formula  symmetry  method  remark  result  measured
Co$_2$Ba$_2$O$_5$  No. 32  r2SCAN+U  -  magnetization M 0.00 Bohr magnetons per atom  -
Zr2MnFe3  R-3m  r2SCAN  -  magnetization M 1.18 Bohr magnetons per atom  -
TlLiS$_2$  No. 122  PBE  -  calculated minimum direct band gap 1.21 eV  -
AgNCl  Fddd  r2SCAN+rVV10  -  E$_f$ -0.38 eV/atom  -
HoAl3  P63/mmc  PBE  -  ρ$_{calc}$ 5.24 g cm⁻³; formation energy ΔE$_{cp}$ relative to the most competing phases 3 meV per atom; electronic density of states at the Fermi level N(E$_F$) 0.38 per eV per atom  HoAl3 (cubic, Pm-3m): density 5.324 g/cm³ (X-ray density)
perovskite ScLaO$_3$  -  r2SCAN  -  ρ$_{calc}$ 5.78 g cm⁻³; formation energy ΔE$_{cp}$ relative to the most competing phases -63 meV per atom; E$_{coh}$ 7.13 eV/atom  density 5.786 g/cm³ (perovskite, from unit-cell volume)
defect chalcopyrite CdAl2S4  I-4  r2SCAN  -  E$_f$ -1.16 eV/atom  -
La3Tl  Pm-3m  r2SCAN  the magnetic order is undecided  magnetization M 0.27 Bohr magnetons per atom  -